We ran r2SCAN+rVV10 on rhombohedral Ag3BiSe3 [R-3] and found that its band-gap shift per unit pressure is 21.2 meV/GPa, its calculated band gap volume deformation potential is -0.79 eV and its bulk modulus B is 37.2 GPa.
We ran r2SCAN+rVV10 on LaMg3Sb3 [R-3] and found that its band-gap shift per unit pressure is -26.0 meV/GPa, its calculated band gap volume deformation potential is 1.12 eV, its calculated logarithmic volume derivative of the minimum direct bandgap is 0.25 eV and its bulk modulus B is 43.1 GPa.